Al₂GaSb₃ [No. 9], (010)-oriented surface, 13.0 Å film by LDA (remark: doubtful: it includes the strain energy of another functional's geometry) => surface energy 0.7 J/m²
IrLaSiN [No. 129], Sb at the Ir position, 1 in 8 by HSE06 => density of states within about 0.4 eV of the Fermi level 0.235 states/eV per atom